Simulation summary

Calculations on Ti$_3$Si (space group Cmcm) with GGA-PBEsol yield a density of states within about 0.2 eV of the Fermi level of 0.898 states/eV per atom.

With SevenNet-0 (machine-learned potential), we obtain for AgPbSeF (space group P4/nmm) an energy of formation of -1.02 eV/atom.

With evGW@r2SCAN, we obtain for KHBrI (space group Pm) a calculated band gap of 7.15 eV.

With r2SCAN+SOC, we obtain for WNb2Mo3 (space group P4/mmm) a volume of 16.4 Å³/atom.

With HSE, we obtain for ordered Hg$_{0.2}$Zn$_{0.8}$Te (space group R3m) a volume of 30.2 Å³/atom.

Calculations on 2H-niobium disulphide (space group P6$_3$/mmc) (-2.4% (0001) biaxial strain) with GFN1-xTB (tight binding) (remark: doubtful: it relaxed to a cell whose proportions differ from the given one's by over 8%) yield a density of states within about 0.2 eV of the Fermi level of 1.265 states/eV per atom, an energy relative to the unstrained cell of 7.597 meV/atom and a mean in-plane stress, positive in tension of -3.926 GPa.

Calculations on yttrium monocarbide (space group Cmcm) (keeping the YB lattice) with GGA-PBEsol yield a density of states within about 0.2 eV of the Fermi level of 0.509 states/eV per atom, a mean Fermi velocity of 4.436 10⁵ m/s, a Drude plasma energy (mean over directions) of 4.418 eV and a resistivity times mean free path, ρλ (mean over directions) of 13.44 10⁻¹⁶ Ω m².

Calculations on ordered In$_{0.25}$Ga$_{0.75}$As (space group Pmm2) (+0.5% (010) biaxial strain) with HISS yield a volume of 23.9 Å³/atom.